DFT results

According to HSE06-D3//r2SCAN+rVV10, hexafluoroacetylacetone (enol) adsorbed on fluorinated monoclinic HfO2(-111), with 18.3 F per nm² (molecular adsorption, coverage 0.76 nm⁻²) (remark: not checked against measurements; the surface is metastable, as it has a lower form; a bond of the surface opens) has an adsorption energy (negative if bound) of -0.87 eV.